Simulation summary

1. Al impurity replacing Hf at the 180° DW on (010) in the polar o-phase (Pca2_1) of Hf0.5Zr0.5O2, tetragonal pattern kept, polar layers in register, cation planes ordered alternately along c, -1% biaxial strain transverse to the polar axis, charge -1, defect at (0, 0, 0) (non-polar parent cell), 1 defect per 53 Å² of wall, path with O staying inside its cation tetrahedron: r2SCAN+rVV10 (remark: not checked against measurements; the wall slides freely from some places; uncorrected for its images' field, which can attract the wall) overall migration barrier of the domain wall past the defect in the easier direction 0.461 eV, ΔE_barrier for the DW to pass the defect, overall, harder direction 0.461 eV
2. Si_Hf–V_O complex at the 180° (100) domain wall in orthorhombic Pca2_1 Hf0.5Zr0.5O2, tetragonal pattern flipped across the wall, polar layers aligned, layered cation order alternating along c, q = 0, sites (0, 0, 0) and (0.25, -0.25, 0.25) in the non-polar parent cell, 3-coordinated O site, 51 Å² of wall per defect, O passing through the cation plane as the wall moves: r2SCAN on r2SCAN+rVV10 geometries (remark: not checked against measurements; the defect partly reverses its neighbours; the wall slides freely from some places; an upper bound) overall migration barrier of the domain wall past the defect in the easier direction 1.182 eV, ΔE_barrier for the DW to pass the defect, overall, harder direction 1.411 eV